First-principles data

Ba<sub>2</sub>SnGeO<sub>6</sub> (space group No. 123)
functional: DFT-PBEsol
density of electronic states g(E) within roughly 0.2 eV on either side of the Fermi level: 0.148 states/eV per atom

Nb2BiS6 (space group C2/m), -0.5% biaxial strain in the (001) plane
functional: DFT (r2SCAN)
density of electronic states g(E) within roughly 0.2 eV on either side of the Fermi level: 0.143 states/eV per atom
strain energy: 0.548 meV/atom
average of the two in-plane principal stresses (tension taken as positive): -0.690 GPa

Ti2CuAl (space group Pmmm), -1.5% biaxial strain in the (001) plane
functional: optB88-vdW
density of electronic states g(E) within roughly 0.2 eV on either side of the Fermi level: 0.945 states/eV per atom
strain energy: 4.886 meV/atom
average of the two in-plane principal stresses (tension taken as positive): -3.154 GPa

InGa<sub>2</sub>BAs<sub>4</sub> (space group No. 160)
functional: DFT (r2SCAN)
density of electronic states g(E) within roughly 0.2 eV on either side of the Fermi level: 0.031 states/eV per atom